Computed values

outward diffusion of N at the ferromagnetic Co(0001) surface, 2.1 N atoms/nm², from its most stable site 2.15 to 4.3 Å deep to that up to 2.15 Å deep
functional: RPBE + harmonic transition-state theory on rescaled rev-vdW-DF2 geometries and vibrations
log10 of the rate coefficient in 1/s at 200 °C: -1.8
log10 of the rate coefficient in 1/s at 300 °C: 0.8
log10 of the rate coefficient in 1/s at 400 °C: 2.6

pseudomorphic Zn film on Pd(100)
functional: r²SCAN+rVV10
lattice mismatch strain of the film against fcc (100) at the same volume per atom (positive if the film is stretched): 1.2 %